First-principles data

[r²SCAN+rVV10] mercury selenide HgSe (space group Pnma), (021)-oriented surface: surface energy = 0.29 J/m²
[r²SCAN] copper manganese aluminum telluride CuMn2AlTe4 (space group I-42m): formation energy = -0.50 eV per atom
[r²SCAN+U] strontium copper oxide SrCuO2 (space group P6/mmm): formation energy = -1.66 eV per atom
[r²SCAN+rVV10] Mg4BAsSe4 (space group Cmc21), no spin: density = 4.31 g/cm³, cohesive energy = 3.84 eV/atom
[HSE] cesium rubidium protactinium telluride CsRbPa2Te6 (space group Fm-3m): computed band gap = 0.82 eV
[r²SCAN] SrInO2(NO2) (space group P-1): formation energy = -1.66 eV per atom
[r²SCAN] Zr4Ru intermetallic (space group I4/m): net magnetic moment = 0.00 μB per atom
[r²SCAN+U+rVV10] Fe12O15(OH)6·H2O (space group C2): formation energy = -1.50 eV per atom
[GGA-PBEsol] manganese aluminum carbide Mn3AlC (space group Pm-3m): density = 6.38 g/cm³, energy above competing phases = -8 meV/atom, states at Fermi level = 0.67 per eV per atom
[r²SCAN] Ni2Pd2Cu intermetallic (space group I4/mmm), (107)-oriented surface: work function = 4.71 eV
[r²SCAN] titanium tungsten nitride Ti3WN6 (space group R-3m): formation energy = -1.00 eV per atom
[r²SCAN] copper gallium aluminum oxide CuGaAl2O5 (space group C2/m): density = 4.91 g/cm³, energy above competing phases = 49 meV/atom, cohesive energy = 5.59 eV/atom
[r²SCAN] scandium indium nitride ScIn2N3 (space group P63mc): formation energy = -0.69 eV per atom
[r²SCAN+rVV10] Zr2As2Te (space group Immm): density = 6.83 g/cm³, energy above competing phases = 139 meV/atom, cohesive energy = 5.14 eV/atom, states at Fermi level = 0.41 per eV per atom
[r²SCAN] W5AuBi intermetallic (space group P3m1): net magnetic moment = 0.00 μB per atom
[r²SCAN+rVV10] Ba2TeF2 (space group I4/mmm), (103)-oriented surface: ionization potential = 3.43 eV